First-principles data

A nanosheet of InSe (indium selenide) was studied in PBE+D3(BJ), where its electron affinity equals 4.30 eV.
Sc2CuSiN4 (P-6m2, No. 187) was studied in PW91 (remark: doubtful: it includes the strain energy of another functional's geometry), where its energy of formation equals -0.73 eV/atom.
MnCrP$_{2}$ (manganese chromium phosphide) (P$\bar{6}$m2) (at 3 GPa) was studied in MACE-MPA-0 (machine-learned potential), where its volume equals 11.4 Å³/atom.
Li3PS4 (I-42m) (+2% uniaxial strain along [110]) was studied in GGA-PBEsol, where its volume equals 19.2 Å³/atom.